First-principles data

r²SCAN+rVV10 run on GaN(10-10), with one F on each top Ga and one H on each top N, after replacing 6.1 N per nm² by 3 F each, reaction N(surface) + 3/2 F2(g) → 3 F(surface) + 1/2 N2(g), 0.99 nm² cell (remark: not checked against measurements) finished: mean reaction energy (from zero up to this coverage) = -9.48 eV